The vacancy-mediated jump of one Ge solute atom into an adjacent vacant Ru site in hexagonal Ru (space group P6_3/mmc, #194) (d = 2.7 Å, Δ(x, y, z) = (1, 1, 0) in fractional coordinates) was studied in RPBE (remark: not checked against measurements), where its migration barrier equals 0.47 eV.
The migration of a lattice Au atom into a neighboring V_Au site in monoclinic AuAl (space group P2_1/m, #11) (jump between equivalent 2e Au sites (nearest neighbor Al at 2.59 Å), distance 2.93 Å, vector (-0.38, -0.5, -0.01) in fractional coordinates, β = 92°) was studied in RPBE (remark: not checked against measurements), where its migration barrier equals 0.70 eV.
The jump of one host Mo atom into a neighboring Mo vacancy in Mo3Al (space group Pm-3n) (3.03 Å jump with fractional vector -0.25, 0.5, -0.25) was studied in PBEsol (remark: not checked against measurements), where its migration barrier equals 3.47 eV.
The migration of a lattice Al atom into a neighboring V_Al site in trigonal Cu2Al3 (space group P-3m1, #164) (2.8 Å hop from the Al 2d site to a symmetry-equivalent site, Δr = (0.33, 0.67, 0.3) in fractional coordinates) was studied in PBEsol (remark: not checked against measurements), where its migration barrier equals 0.43 eV.
Within RPBE, the vacancy-mediated jump of one Ge solute atom into an adjacent vacant W site in cubic W (space group Im-3m, #229) (d = 2.74 Å, Δ(x, y, z) = (0.5, 0.5, 0.5) in fractional coordinates) (remark: not checked against measurements) is found to have a migration barrier of 0.10 eV.
The vacancy-mediated jump of one Mn solute atom into an adjacent vacant Ta site in cubic Ta (space group Im-3m, #229) (d = 2.86 Å, Δ(x, y, z) = (0.5, 0.5, 0.5) in fractional coordinates) was studied in r2SCAN (remark: not checked against measurements), where its migration barrier equals 0.83 eV.
Within RPBE, the migration of a lattice Al atom into a neighboring V_Al site in cubic Al (space group Fm-3m, #225) (d = 2.83 Å, Δ(x, y, z) = (0, 0.5, 0.5) in fractional coordinates) (remark: not checked against measurements) is found to have a migration barrier of 0.58 eV.
The migration of a lattice Si atom into a neighboring V_Si site in cubic NiSi2 (space group Fm-3m, #225) (d = 2.69 Å, Δ(x, y, z) = (0, 0, 0.5) in fractional coordinates) was studied in r2SCAN (remark: not checked against measurements; the real crystal may never be dilute in its defects), where its migration barrier equals 1.36 eV.
Within RPBE, the migration of a lattice Nb atom into a neighboring V_Nb site in cubic Nb3Al (space group Pm-3n, #223) (d = 3.18 Å, Δ(x, y, z) = (-0.25, 0.5, -0.25) in fractional coordinates) (remark: not checked against measurements; the lattice has imaginary phonons in one or more functionals) is found to have a migration barrier of 1.26 eV.
The vacancy-mediated jump of one Cr solute atom into an adjacent vacant Au site in cubic Au (space group Fm-3m, #225) (d = 2.92 Å, Δ(x, y, z) = (0, 0.5, 0.5) in fractional coordinates) was studied in PBEsol (remark: not checked against measurements), where its migration barrier equals 0.86 eV.
Within RPBE, the migration of a lattice Al atom into a neighboring V_Al site in hexagonal Al5W (space group P6_322, #182) (2.74 Å hop from the 2d to the 6g Al sublattice, along (0, -0.33, 0.25) in crystal coordinates) (remark: not checked against measurements) is found to have a migration barrier of 0.95 eV and a reverse barrier height Eb(reverse) of 0.57 eV.
Within r2SCAN, the migration of a lattice Si atom into a neighboring V_Si site in orthorhombic PtSi (space group Pnma, #62) (d = 2.86 Å, Δ(x, y, z) = (-0.36, -0.5, -0.17) in fractional coordinates) (remark: not checked against measurements; the crystal distorts easily, so it may depend on the cell) is found to have a migration barrier of 1.05 eV.